Calculated properties

CsPdBr3 (C2/m), (010) face, 10.7 Å film; r2SCAN; surface energy 0.06 J m⁻²
Zr6B2CS3 (C2/m); PBEsol; θD from the mean sound velocity 550.3 K